Simulation summary

Within DFT-r2SCAN, ZnRu$_{2}$Hf$_{3}$ in P4/mmm is found to have a heat of formation of -0.65 eV atom⁻¹.
Within DFT-r2SCAN, Na2FeIO6 in P21/c is found to have a heat of formation of -1.22 eV atom⁻¹.
Within DFT-r2SCAN, KTiCO$_{7}$P in P2$_{1}$ is found to have a heat of formation of -2.42 eV atom⁻¹.
InIr$_{8}$Y$_{3}$ in R3m was studied in DFT-r2SCAN, where its heat of formation equals -0.66 eV atom⁻¹.
Within DFT-r2SCAN, ZnCuS$_{2}$ in R3m is found to have a heat of formation of -0.59 eV atom⁻¹.
Within r2SCAN+rVV10, Mg$_{3}$Tl$_{2}$Br$_{8}$ in C2/m is found to have a heat of formation of -1.44 eV atom⁻¹.
Within DFT-r2SCAN, TcTaSi in P$\bar{6}$2m is found to have a heat of formation of -0.66 eV atom⁻¹.
Cs$_{3}$NpO$_{4}$(OH)$_{2}$·3H$_{2}$O in C2/c was studied in DFT-r2SCAN, where its heat of formation equals -1.67 eV atom⁻¹.